Computed values

## ScZnGa in P-6m2, #187
r2SCAN results
average Sc Bader charge: 1.47 e
average Zn Bader charge: -0.63 e
average Ga Bader charge: -0.85 e

## NbMnFeSn in F-43m, #216
r2SCAN results
average Nb Bader charge: 0.61 e
average Mn Bader charge: -0.04 e
average Fe Bader charge: -0.23 e
average Sn Bader charge: -0.34 e

## Fr2TlGaCl6 in Fm-3m, #225
r2SCAN+rVV10 results
average Fr Bader charge: 0.89 e
average Tl Bader charge: 0.76 e
average Ga Bader charge: 1.68 e
average Cl Bader charge: -0.71 e

## C28H22N4O2 in P-1, #2
r2SCAN+rVV10 results
average C Bader charge: 0.12 e
average H Bader charge: 0.10 e
average O Bader charge: -1.23 e
average N Bader charge: -0.81 e